## HfTa2 (P6/mmm, #191)
HISS results
density of states within about 0.2 eV of the Fermi energy: 0.511 states/eV per atom
mean carrier speed at the Fermi energy: 5.605 10⁵ m/s

## LaRh2B2P (I4/mmm)
r²SCAN-L results
density of states within about 0.2 eV of the Fermi energy: 0.094 states/eV per atom

## La2Pd2PBiO2 (P4mm)
DFT (PBEsol) results
density of states within about 0.2 eV of the Fermi energy: 0.485 states/eV per atom
G_H: 33.43 GPa
E_VRH: 88.08 GPa
elastic stiffness c11: 153.6 GPa
elastic stiffness c12: 62.51 GPa
elastic stiffness c13: 65.15 GPa

## Mg8In (I4/mmm, #139)
mBEEF results
density of states within about 0.2 eV of the Fermi energy: 0.383 states/eV per atom

## Al3Sc2Au2Zn (P-4m2, #115)
DFT (PBEsol) results
density of states within about 0.2 eV of the Fermi energy: 0.385 states/eV per atom

## Zr5Te (Cmmm, #65), at 8 GPa
HSE06 hybrid DFT results
density of states within about 0.2 eV of the Fermi energy: 0.907 states/eV per atom

## Ga5PBi3Sb (Imm2, #44)
optPBE-vdW results
density of states within about 0.2 eV of the Fermi energy: 0.119 states/eV per atom

## KSmSe2 (R-3m, #166), at 1 GPa
SCAN+rVV10 results
density of states within about 0.2 eV of the Fermi energy: 0.583 states/eV per atom
mean carrier speed at the Fermi energy: 0.862 10⁵ m/s
spin polarisation in the vicinity of the Fermi level: 100 %
maximum local spin moment: 5.085 μ_B

## HfGe (Cmcm)
r²SCAN+SOC results
density of states within about 0.2 eV of the Fermi energy: 0.287 states/eV per atom

## Ti2RuRh (Fm-3m, #225)
HSE06 hybrid DFT results
density of states within about 0.2 eV of the Fermi energy: 0.634 states/eV per atom
mean carrier speed at the Fermi energy: 4.066 10⁵ m/s

## MoPt2Ag (P4/mmm, #123)
MS-B86bl results
density of states within about 0.2 eV of the Fermi energy: 0.520 states/eV per atom
mean carrier speed at the Fermi energy: 5.714 10⁵ m/s

## LaScAs (P4/nmm, #129), on the lattice of SrScAs
WC results
density of states within about 0.2 eV of the Fermi energy: 1.432 states/eV per atom

## VPt5 (Cmmm, #65), on the lattice of TiPt5
rev-vdW-DF2 results
density of states within about 0.2 eV of the Fermi energy: 1.191 states/eV per atom
spin polarisation in the vicinity of the Fermi level: 22.42 %
maximum local spin moment: 0.722 μ_B

## Nb4Cu (Fmmm, #69), on the lattice of Nb4Au
DFT (PBEsol) results
density of states within about 0.2 eV of the Fermi energy: 0.959 states/eV per atom

## CaPd3ZnAl (P2/m, #10)
DFT (PBEsol) results
density of states within about 0.2 eV of the Fermi energy: 0.363 states/eV per atom
G_H: 47.16 GPa
E_VRH: 124.2 GPa
Poisson's ratio (Hill): 0.317
polycrystalline longitudinal sound velocity: 4.920 km s⁻¹
polycrystalline shear wave velocity: 2.545 km s⁻¹

## ZnLaNi2As2 (P-3m1), on the lattice of MgLaNi2As2
MS0 results
density of states within about 0.2 eV of the Fermi energy: 0.581 states/eV per atom

## Zr3S3Se2Te (P3m1, #156)
r²SCAN+rVV10 results
density of states within about 0.2 eV of the Fermi energy: 0.192 states/eV per atom

## LaPtIn3 (I4mm, #107), +2% biaxial strain in the (001) plane
optB88-vdW results
density of states within about 0.2 eV of the Fermi energy: 0.500 states/eV per atom
E_strain: 1.825 meV/atom
mean in-plane stress (negative in compression): 0.156 GPa

## MoNb4N5 (P-6m2)
HISS results
density of states within about 0.2 eV of the Fermi energy: 0.156 states/eV per atom

## YMnIr2Al (I-4m2, #119)
AM05 results
remark: not the ground state
density of states within about 0.2 eV of the Fermi energy: 0.821 states/eV per atom
spin polarisation in the vicinity of the Fermi level: 20.17 %
maximum local spin moment: 3.039 μ_B

## Sc3GaP4 (Pm, #6)
DFT (PBEsol) results
density of states within about 0.2 eV of the Fermi energy: 0.097 states/eV per atom

## Mg2ZrIn (P4/mmm, #123)
DFT (PBEsol) results
density of states within about 0.2 eV of the Fermi energy: 0.498 states/eV per atom
mean carrier speed at the Fermi energy: 4.392 10⁵ m/s
G_H: 47.46 GPa
E_VRH: 116.5 GPa
elastic stiffness c11: 116.2 GPa
elastic stiffness c12: 67.62 GPa

## NbV5 (P-3m1)
r2SCAN meta-GGA results
density of states within about 0.2 eV of the Fermi energy: 1.527 states/eV per atom
ħω_p (directional average): 5.717 eV
intraband plasma energy for polarisation parallel to the c axis: 6.024 eV
(ρλ)_avg over directions: 5.675 10⁻¹⁶ Ω m²
resistivity–mean free path product in the basal plane: 5.767 10⁻¹⁶ Ω m²
ρλ along the c-axis: 5.501 10⁻¹⁶ Ω m²

## Ta2W3IrAl2 (P4mm, #99)
rSCAN results
density of states within about 0.2 eV of the Fermi energy: 0.581 states/eV per atom